First-principles data

crystal	symmetry	system	method	remark	surface energy [J/m2]
Sn3Se4	C2/m, No. 12	(001) facet, 18.6 Å film	r²SCAN	-	0.41
SrMg2Ag4	I4/mmm	(100) surface, 3.6 Å film	PET-OMAD-S (machine-learned potential)	-	1.02
Sc4PtAu2Zn	R-3m, No. 166	(11-20) facet, 7.0 Å film	r²SCAN	-	1.30
Nb2Sn3	Cmce	(001) surface, 14.2 Å film	r²SCAN	-	1.41
CsCl-type TiRu	-	(110) facet, 10.8 Å film	GGA-PBEsol	-	2.83
LuCuAl	P-62m	(10-10) surface, 18.1 Å film	r2SCAN+SOC	doubtful: it includes the strain energy of another functional's geometry	1.75
La5NiTe2	Pbam, No. 55	(100) facet, 8.1 Å film	HSE	doubtful: it includes the strain energy of another functional's geometry	0.62
Mg2Rh	Cmcm, No. 63	(110) facet, 12.4 Å film	vdW-DF3-opt1	doubtful: it includes the strain energy of another functional's geometry	1.48
Cr2Ta2C3	C2/m, No. 12	(001) facet, 9.7 Å film	PET-OMat-S (machine-learned potential)	-	1.97
BaCaSb	P4/nmm, No. 129	(100) facet, 12.3 Å film	MACE-MPA-0 (machine-learned potential)	-	0.38
scheelite-type SrWO4	-	(101) facet, 4.9 Å film	HSE	-	0.41
CaYAuSn	F-43m, No. 216	(110) facet, 12.9 Å film	HSE	doubtful: it includes the strain energy of another functional's geometry	0.70
NbNiAl2	P4/mmm, No. 123	(110) facet, 8.0 Å film	HSE	doubtful: it includes the strain energy of another functional's geometry	1.96
Y5NiSe4	I4/m, No. 87	(110) facet, 12.6 Å film	GGA-PBEsol	-	0.82
K2Li2HfSe4	C2/m, No. 12	(010) facet, 8.0 Å film	N12-SX	doubtful: it includes the strain energy of another functional's geometry	0.42
BaMgIn3	I-4m2, No. 119	(100) facet, 7.2 Å film	GGA-PBEsol	-	0.78
Mg3Bi2	R-3c, No. 167	(0001) facet, 8.6 Å film	PET-MAD-S 1.6 (machine-learned potential)	-	0.57
Al4N3P	P3m1	(11-20) surface, 6.5 Å film	GGA-PBEsol	-	1.09
FePdSb4	P21/c, No. 14	(001) facet, 12.8 Å film	GGA-PBEsol	-	0.51
Mn2Ga2Sn	P-3m1, No. 164	(10-10) facet, 7.5 Å film	r²SCAN	-	0.83
MgLu2TiO6	P21/c, No. 14	(010) facet, 5.5 Å film	r2SCAN+rVV10	-	1.72
Ba2In	Pnma, No. 62	(010) facet, 8.8 Å film	r²SCAN	-	0.48
Fe3Al2	Fdd2, No. 43	(100) facet, 4.3 Å film	MEAM (force field)	doubtful: the cell's symmetry or starting geometry may have kept it from a lower structure	1.58
Ti4Pd4Zn	I4/mmm, No. 139	(001) facet, 5.7 Å film	PET-OMat-S (machine-learned potential)	-	1.67
Y5Bi4S	I4/m, No. 87	(001) facet, 6.1 Å film	GGA-PBEsol	-	0.51
CsRbPdSe2	Imm2, No. 44	(010) facet, 15.2 Å film	TM	doubtful: it includes the strain energy of another functional's geometry	0.44
Zr2CoGa3	P63/mmc	(10-10) surface, 4.5 Å film	r²SCAN	-	1.55
La3Co	Pnma, No. 62	(001) facet, 6.5 Å film	r²SCAN	-	0.81
Y3PSb2	I4/mmm, No. 139	(100) facet, 8.4 Å film	DFT-LDA	doubtful: it includes the strain energy of another functional's geometry	1.24
Hf3Si	Pm-3m, No. 221	(111) facet, 12.2 Å film	r²SCAN	-	1.73
Sc4S5Se	C2/m	(010) surface, 5.5 Å film	N12-SX	doubtful: it includes the strain energy of another functional's geometry	0.83
MgMnBi2S4Cl2	C2/m	(010) surface, 5.7 Å film	PET-OMat-S (machine-learned potential)	not the ground state	0.53